KInCl3 in P-3, no. 147
functional: r²SCAN+rVV10
mean atomic volume: 28.9 Å3/atom